| Compound | Case | Theory | Remark | Result |
|---|---|---|---|---|
| the reaction HCHO* → HCO* + H* on Rh(111) precovered with 1.3 hfac per nm² | 1.57 nm² cell, hfac: hexafluoroacetylacetonate | optB88-vdW//rev-vdW-DF2 | the same calculation in rev-vdW-DF2 missed its lab check on clean surfaces' barriers | activation barrier relative to the adsorbed reactant 0.22 eV; activation barrier for the back reaction starting from separately adsorbed products 0.60 eV |
| reaction HfH(cyclo[CCHCHCHCH])Cp(NH)* → HfH(cyclo[CCHCHCHCH])(Cp)* + NH* on Hf/N-terminated HfN(100) | - | RPBE//rev-vdW-DF2 | - | activation barrier relative to the adsorbed reactant 1.86 eV |
| the reaction SiI2* → SiI* + I* on Si-terminated HfSi(210) (axes b < c < a) | - | rev-vdW-DF2 | this method missed its lab check | activation barrier relative to the adsorbed reactant 0.14 eV; E_a,app (from the gas-phase reactant) -3.06 eV |
| loss of one O atom from adsorbed CFO to the Pt(111) surface, leaving CF* and O* | - | r2SCAN+rVV10//rev-vdW-DF2 | the same calculation in rev-vdW-DF2 missed its lab check | activation barrier relative to the adsorbed reactant 2.23 eV |
| the reaction SiF3CH3* → SiF2CH3* + F* on Si-terminated Mo5Si3(110) | - | r2SCAN+rVV10//rev-vdW-DF2 | the same calculation in rev-vdW-DF2 missed its lab check | activation barrier relative to the adsorbed reactant 1.02 eV; E_a,app (from the gas-phase reactant) 0.67 eV |
| N(CH3)2* → CH3NCH2* + H* on the Ni/Si-terminated NiSi(010) surface (lattice parameters b < a < c) | - | rev-vdW-DF2 | this method missed its lab check; the barrier may be too low, as DFT didn't follow the whole path | activation barrier relative to the adsorbed reactant 0.71 eV |
| TiSi2(111) surface reaction SiCl4* → SiCl3* + Cl* (C54 structure, Si-terminated slab, 5.9 at./nm² of preadsorbed I) | in-plane cell area 1.36 nm² | optB88-vdW//rev-vdW-DF2 | the same calculation in rev-vdW-DF2 missed its lab check on clean surfaces' barriers; the layer has a lower arrangement that the search missed; the barrier may be too high, as the path starts above the reactants' lowest state; the layer rearranges into a higher form than its reference, and a lower one may exist; DFT didn't follow the whole path | activation barrier relative to the adsorbed reactant 1.87 eV; E_a,app (from the gas-phase reactant) 1.32 eV; change in transition-state energy from the clean surface, with both energies relative to the gas 1.15 eV |
| the reaction N2H4* → 2 NH2* on Ru(10-15) precovered with 1.8 acac per nm² | 1.69 nm² cell, acac: acetylacetonate | optB88-vdW//rev-vdW-DF2 | the same calculation in rev-vdW-DF2 missed its lab check on clean surfaces' barriers | activation barrier relative to the adsorbed reactant 0.37 eV; activation barrier for the back reaction starting from separately adsorbed products 2.37 eV |
| reaction Si(CH3)2(N(C(CH3)(NCH(CH3)2))(CH(CH3)2))* → iPr-amd* + Si(CH3)2* on Co(0001) | iPr-amd: N,N'-diisopropylacetamidinate | rev-vdW-DF2 | this method missed its lab check | activation barrier relative to the adsorbed reactant 0.67 eV |
| surface dissociation step CH2CHCHCO* + * → CH2CCHCO* + H* on Al/Ru-terminated RuAl(110) | - | rev-vdW-DF2 | this method missed its lab check | activation barrier relative to the adsorbed reactant 0.68 eV; E_a,app (from the gas-phase reactant) -2.15 eV |
| the reaction NbCl5* → NbCl4* + Cl* on Si-terminated NbSi2(10-12) precovered with 5.2 I per nm² | 1.53 nm² cell | r2SCAN+rVV10//rev-vdW-DF2 | the same calculation in rev-vdW-DF2 missed its lab check on clean surfaces' barriers; only an estimate, as no saddle converged | activation barrier relative to the adsorbed reactant 0.24 eV |
| BH3* → BH2* + H* on Mo(110) precovered with 10.7 O/nm² | in-plane cell area 1.12 nm² | RPBE//rev-vdW-DF2 | the layer rearranges into a higher form than its reference, and a lower one may exist; the layer has a lower arrangement that the search missed | activation barrier relative to the adsorbed reactant 0.16 eV |
| the reaction C2H6* → C2H5* + H* on Mo/Si-terminated tetragonal MoSi2(110) | - | rev-vdW-DF2 | this method missed its lab check | activation barrier relative to the adsorbed reactant 0.93 eV; E_a,app (from the gas-phase reactant) 0.56 eV |
| reaction Al(C2H5)2(Cp)* → Al(C2H5)2* + (Cp)* on Al/Cu-terminated θ-CuAl2(101) | - | r2SCAN+rVV10//rev-vdW-DF2 | the same calculation in rev-vdW-DF2 missed its lab check | activation barrier relative to the adsorbed reactant 0.40 eV; E_a,app (from the gas-phase reactant) -1.16 eV |
| the reaction Al(CH3)2Cl* → Al(CH3)2* + Cl* on Al-terminated Al3Ta(110) precovered with 8.6 Cl per nm² | 1.4 nm² cell | RPBE//rev-vdW-DF2 | the surface itself rearranges; an adsorbed state may be short-lived; the layer has a lower arrangement that the search missed; the layer rearranges into a higher form than its reference, and a lower one may exist; may include a further rebuilding of the surface; the reactant is unbound in this method, so this means little | activation barrier relative to the adsorbed reactant 0.71 eV |
| step RhCl3* → RhCl2* + Cl* on Cl-precovered RhAl(110) (Al/Rh termination, 5.9 Cl nm⁻²) | in-plane cell area 1.01 nm² | optB88-vdW//rev-vdW-DF2 | the same calculation in rev-vdW-DF2 missed its lab check on clean surfaces' barriers; an adsorbed state may be short-lived; the saddle has no imaginary mode on a rigid slab | activation barrier relative to the adsorbed reactant 0.06 eV |
| elementary step SiCl2OCH3* → SiClOCH3* + Cl* on the Si-terminated ZrSi2(021) surface, axes c < a < b | - | r2SCAN+rVV10//rev-vdW-DF2 | the same calculation in rev-vdW-DF2 missed its lab check | activation barrier relative to the adsorbed reactant 1.03 eV |
| splitting of SiH3CH3* into co-products CH3* and SiH3* on the (110) face of tungsten | - | r2SCAN+rVV10//rev-vdW-DF2 | the same calculation in rev-vdW-DF2 missed its lab check; it probably has a faster way to split | activation barrier relative to the adsorbed reactant 1.14 eV; E_a,app (from the gas-phase reactant) -2.18 eV |
| reaction Ir(CH2CHCHCH2)(Cp)* → Ir(CH2CHCCH2)(Cp)* + H* on Ir(111) precovered with 1.9 (Cp) per nm² | in-plane cell area 1.61 nm² | RPBE//rev-vdW-DF2 | the layer has a lower arrangement that the search missed; the reactant is unbound in this method, so this means little | activation barrier relative to the adsorbed reactant 0.72 eV |
| elementary step Si3H8* → SiH3SiHSiH3* + H* on the Co/Si-terminated CoSi(100) surface precovered by 1.3 iPr-amd nm⁻² | 1.56 nm² cell, iPr-amd: N,N'-diisopropylacetamidinate | rev-vdW-DF2 | this method missed its lab check on clean surfaces' barriers; an adsorbate has partly split; an adsorbed state may be short-lived; it may split as it lands | activation barrier relative to the adsorbed reactant 0.24 eV |
| splitting of surface-bound Si3H8 into adsorbed SiH3SiH2SiH2 and one hydrogen adatom on the silicon-terminated (10-12) face of TaSi2 precovered with 9.2 chlorine atoms per square nanometer | in-plane cell area 1.53 nm² | r2SCAN+rVV10//rev-vdW-DF2 | the same calculation in rev-vdW-DF2 missed its lab check on clean surfaces' barriers; the surface itself rearranges; an adsorbed state may be short-lived; it may split as it lands; the layer has a lower arrangement that the search missed; the layer rearranges into a higher form than its reference, and a lower one may exist; may include a further rebuilding of the surface; the layer is metastable; getting through the layer probably has a higher barrier | activation barrier relative to the adsorbed reactant 1.08 eV |
| SiH3Cl(ads) → SiH3(ads) + Cl(ads) on Si-terminated RhSi(011), MnP structure with axes b < a < c, at an F precoverage of 10.1 nm⁻² | in-plane cell area 1.58 nm² | RPBE//rev-vdW-DF2 | the surface itself rearranges; the layer rearranges into a lower form than its reference; an adsorbed state may be short-lived; the layer has a lower arrangement that the search missed; the barrier may be too high, as the path starts above the reactants' lowest state; counts from the reactant's rearranged layer; the top may be too high, as its layer is in a higher form than the reactant's; may include a further rebuilding of the surface; a lower path, on which other bonds change too, may exist; DFT didn't follow the whole path; the reactant is unbound in this method, so this means little | activation barrier relative to the adsorbed reactant 3.82 eV |
| acac release from adsorbed SiI2OC(CH3)(CHC(CH3)(O)) to give adsorbed acac and adsorbed SiI2 on Sc/Si-terminated ScSi(010) (axes c < a < b) | acac: acetylacetonate | rev-vdW-DF2 | this method missed its lab check; only an estimate, as no saddle converged; a reactant or product has no intact minimum; further bonds break past the saddle | activation barrier relative to the adsorbed reactant 0.30 eV |
| splitting of surface-bound MoOCl4 into adsorbed MoCl4 and one oxygen adatom on the silicon-terminated (110) face of Mo3Si precovered with 5.2 iodine atoms per square nanometer | in-plane cell area 1.35 nm² | rev-vdW-DF2 | this method missed its lab check on clean surfaces' barriers; the layer rearranges into a higher form than its reference, and a lower one may exist | activation barrier relative to the adsorbed reactant 1.26 eV; E_a,app (from the gas-phase reactant) -1.01 eV |
| reaction AlH3(N(CH3)3)* → AlH3* + N(CH3)3* on Al-terminated Al3Ti(110) precovered with 10.0 Cl per nm² | in-plane cell area 1.4 nm² | RPBE//rev-vdW-DF2 | the surface itself rearranges; an adsorbed state may be short-lived; it may split as it lands; the layer has a lower arrangement that the search missed; the barrier may be too high, as the path starts above the reactants' lowest state; the saddle has no imaginary mode on a rigid slab; the layer rearranges into a higher form than its reference, and a lower one may exist; may include a further rebuilding of the surface; the reactant is unbound in this method, so this means little | activation barrier relative to the adsorbed reactant 1.79 eV |
| decomposition of adsorbed CH3CCHCCH2 to adsorbed CH2CCHC and adsorbed CH3 on Co/Si-terminated CoSi2(110) | - | rev-vdW-DF2 | this method missed its lab check | activation barrier relative to the adsorbed reactant 1.66 eV |
| cleavage of CH2NH2* into CHNH2* + H* on a D0₂₃ ZrAl3(110) slab terminated by Al | - | RPBE//rev-vdW-DF2 | - | activation barrier relative to the adsorbed reactant 1.62 eV |
| the reaction CH3CCH2* → CH3CCH* + H* on Al-terminated NiAl(100) | - | optB88-vdW//rev-vdW-DF2 | the same calculation in rev-vdW-DF2 missed its lab check | activation barrier relative to the adsorbed reactant 0.48 eV |